Task: estimate the r2SCAN+rVV10 result for In2Sn in P-3m1.
Answer: a-axis plasma energy ħω_p 10.28 eV, plasma frequency along the b axis 10.28 eV, c-axis plasma frequency 9.74 eV and highest Drude plasma frequency along any direction 10.28 eV

Q: What does r2SCAN give for SbTe<sub>4</sub>Y in P4mm?
A: The a-axis plasma energy ħω_p is 6.22 eV, the plasma frequency along the b axis is 6.22 eV, the c-axis plasma frequency is 0.14 eV and the difference between the largest and smallest ω<sub>p</sub> from the r²SCAN meta-GGA is 6.08 eV.

Task: estimate the r2SCAN+rVV10 result for rock-salt BiLu.
Answer: a-axis plasma energy ħω_p 2.37 eV, plasma frequency along the b axis 2.37 eV, c-axis plasma frequency 2.37 eV and highest Drude plasma frequency along any direction 2.37 eV

Q: What does r2SCAN+rVV10 give for YTe in P63/mmc?
A: The a-axis plasma energy ħω_p is 3.15 eV, the plasma frequency along the b axis is 3.15 eV, the c-axis plasma frequency is 4.11 eV and the highest Drude plasma frequency along any direction is 4.11 eV.

Task: estimate the r2SCAN+rVV10 result for CdTe<sub>3</sub> in Im-3m.
Answer: a-axis plasma energy ħω_p 7.90 eV, plasma frequency along the b axis 7.90 eV, c-axis plasma frequency 7.90 eV and highest Drude plasma frequency along any direction 7.90 eV

Q: What does r2SCAN+rVV10 give for Bi<sub>3</sub>PbSb<sub>6</sub> in R3m?
A: The a-axis plasma energy ħω_p is 3.56 eV, the plasma frequency along the b axis is 3.56 eV, the c-axis plasma frequency is 2.79 eV and the highest Drude plasma frequency along any direction is 3.56 eV.

Q: What does r2SCAN+rVV10 give for Ge<sub>2</sub>O<sub>6</sub>Sb in P-31m?
A: The a-axis plasma energy ħω_p is 2.87 eV, the plasma frequency along the b axis is 2.87 eV, the c-axis plasma frequency is 3.63 eV and the highest Drude plasma frequency along any direction is 3.63 eV.

Task: estimate the r2SCAN+rVV10 result for Sb2O3F3 in R32.
Answer: a-axis plasma energy ħω_p 3.22 eV, plasma frequency along the b axis 3.22 eV, c-axis plasma frequency 3.79 eV and highest Drude plasma frequency along any direction 3.79 eV

Task: estimate the r2SCAN+rVV10 result for beta-brass (CuZn).
Answer: a-axis plasma energy ħω_p 9.97 eV, plasma frequency along the b axis 9.97 eV, c-axis plasma frequency 9.97 eV and highest Drude plasma frequency along any direction 9.97 eV

Task: estimate the r2SCAN+rVV10 result for Au<sub>3</sub>Ta in I4/mmm.
Answer: a-axis plasma energy ħω_p 4.44 eV, plasma frequency along the b axis 4.44 eV, c-axis plasma frequency 4.36 eV and highest Drude plasma frequency along any direction 4.44 eV

Task: estimate the r2SCAN+rVV10 result for LiGeS2 in R-3m.
Answer: a-axis plasma energy ħω_p 4.30 eV, plasma frequency along the b axis 4.30 eV, c-axis plasma frequency 3.10 eV and highest Drude plasma frequency along any direction 4.30 eV

Q: What does r2SCAN+rVV10 give for Ag<sub>2</sub>HgZn<sub>2</sub> in I4mm?
A: The a-axis plasma energy ħω_p is 8.44 eV, the plasma frequency along the b axis is 8.44 eV, the c-axis plasma frequency is 8.00 eV and the highest Drude plasma frequency along any direction is 8.44 eV.

Task: estimate the r2SCAN+rVV10 result for Au<sub>4</sub>Sn in R-3m.
Answer: a-axis plasma energy ħω_p 7.25 eV, plasma frequency along the b axis 7.25 eV, c-axis plasma frequency 6.53 eV and highest Drude plasma frequency along any direction 7.25 eV

Q: What does r2SCAN+rVV10 give for ordered CuSe<sub>0.5</sub>S<sub>0.5</sub> in P-4m2?
A: The a-axis plasma energy ħω_p is 5.49 eV, the plasma frequency along the b axis is 5.49 eV, the c-axis plasma frequency is 4.67 eV and the highest Drude plasma frequency along any direction is 5.49 eV.

Task: estimate the r2SCAN+rVV10 result for LiTe<sub>3</sub> in Im-3m.
Answer: a-axis plasma energy ħω_p 7.12 eV, plasma frequency along the b axis 7.12 eV, c-axis plasma frequency 7.12 eV and highest Drude plasma frequency along any direction 7.12 eV

Q: What does r2SCAN+rVV10 give for NaScSe in P4/nmm?
A: The a-axis plasma energy ħω_p is 2.12 eV, the plasma frequency along the b axis is 2.12 eV, the c-axis plasma frequency is 1.26 eV and the highest Drude plasma frequency along any direction is 2.12 eV.

Task: estimate the r2SCAN+rVV10 result for SnTe<sub>3</sub> in P4/mmm.
Answer: a-axis plasma energy ħω_p 7.91 eV, plasma frequency along the b axis 7.91 eV, c-axis plasma frequency 8.12 eV and highest Drude plasma frequency along any direction 8.12 eV

Q: What does r2SCAN+rVV10 give for Bi<sub>4</sub>S<sub>5</sub> in I4/m?
A: The a-axis plasma energy ħω_p is 3.82 eV, the plasma frequency along the b axis is 3.82 eV, the c-axis plasma frequency is 6.07 eV and the highest Drude plasma frequency along any direction is 6.07 eV.

Q: What does r2SCAN give for CsRuSeTa<sub>2</sub>Te<sub>2</sub> in P2<sub>1</sub>/m?
A: The a-axis plasma energy ħω_p is 0.32 eV, the plasma frequency along the b axis is 2.55 eV, the c-axis plasma frequency is 0.22 eV and the plasma energy ratio ħω_p(highest)/ħω_p(middle) from the r2SCAN meta-GGA is 7.1.

Task: estimate the r2SCAN result for Po<sub>2</sub>Te in C2/m.
Answer: a-axis plasma energy ħω_p 0.91 eV, plasma frequency along the b axis 0.96 eV and c-axis plasma frequency 0.37 eV

Task: estimate the r2SCAN+rVV10 result for Po5Te4I in C2/m.
Answer: a-axis plasma energy ħω_p 5.55 eV, plasma frequency along the b axis 1.48 eV, c-axis plasma frequency 5.50 eV and highest Drude plasma frequency along any direction 7.62 eV

Task: estimate the r2SCAN+rVV10 result for InTe<sub>3</sub> in Cmcm.
Answer: a-axis plasma energy ħω_p 7.18 eV, plasma frequency along the b axis 1.82 eV, c-axis plasma frequency 6.82 eV and highest Drude plasma frequency along any direction 7.18 eV

Q: What does r2SCAN give for CsLaNi<sub>4</sub>P<sub>4</sub> in P4/nmm?
A: The a-axis plasma energy ħω_p is 4.93 eV, the plasma frequency along the b axis is 4.93 eV, the c-axis plasma frequency is 0.24 eV and the intermediate-to-minimum plasma frequency ratio is 16.4.

Q: What does r2SCAN+rVV10 give for Sn2Sb in P-3m1?
A: The a-axis plasma energy ħω_p is 8.64 eV, the plasma frequency along the b axis is 8.64 eV, the c-axis plasma frequency is 9.33 eV and the highest Drude plasma frequency along any direction is 9.33 eV.

Q: What does r2SCAN+rVV10 give for Bi<sub>3</sub>Tl in Im-3m?
A: The a-axis plasma energy ħω_p is 9.12 eV, the plasma frequency along the b axis is 9.12 eV, the c-axis plasma frequency is 9.12 eV and the highest Drude plasma frequency along any direction is 9.12 eV.

Q: What does r2SCAN+rVV10 give for GaGeO<sub>6</sub>Sr<sub>2</sub> in Fm-3m?
A: The a-axis plasma energy ħω_p is 2.16 eV, the plasma frequency along the b axis is 2.16 eV, the c-axis plasma frequency is 2.16 eV and the highest Drude plasma frequency along any direction is 2.16 eV.

Task: estimate the r2SCAN result for Cu<sub>3</sub>GaZn<sub>2</sub> in P3m1.
Answer: a-axis plasma energy ħω_p 3.87 eV, plasma frequency along the b axis 3.87 eV and c-axis plasma frequency 4.35 eV

Q: What does r2SCAN+rVV10 give for LiMoO<sub>3</sub> in R3c?
A: The a-axis plasma energy ħω_p is 4.38 eV, the plasma frequency along the b axis is 4.38 eV, the c-axis plasma frequency is 4.95 eV and the highest Drude plasma frequency along any direction is 4.95 eV.

Task: estimate the r2SCAN+rVV10 result for ZnIn in R-3m.
Answer: a-axis plasma energy ħω_p 10.72 eV, plasma frequency along the b axis 10.72 eV, c-axis plasma frequency 8.30 eV and highest Drude plasma frequency along any direction 10.72 eV

Task: estimate the r2SCAN+rVV10 result for Rb4Bi4O11F in P4/mmm.
Answer: a-axis plasma energy ħω_p 3.14 eV, plasma frequency along the b axis 3.14 eV, c-axis plasma frequency 1.38 eV and highest Drude plasma frequency along any direction 3.14 eV

Q: What does r2SCAN+rVV10 give for SrCa3Al2Ge2O12 in P-4m2?
A: The a-axis plasma energy ħω_p is 2.54 eV, the plasma frequency along the b axis is 2.54 eV, the c-axis plasma frequency is 2.50 eV and the highest Drude plasma frequency along any direction is 2.54 eV.

Q: What does r2SCAN+rVV10 give for ordered SnSb<sub>0.5</sub>As<sub>1.5</sub> in I4/mmm?
A: The a-axis plasma energy ħω_p is 8.62 eV, the plasma frequency along the b axis is 8.62 eV, the c-axis plasma frequency is 8.52 eV and the highest Drude plasma frequency along any direction is 8.62 eV.